Simulation summary

At the PBE level, CsCl-type AlCo shows a V/N of 12 Å^3/atom.

According to PBEsol, AuCuIn8 in C222, No. 21 ((001) in-plane biaxial strain of -4.5%) has a V/N of 23 Å^3/atom.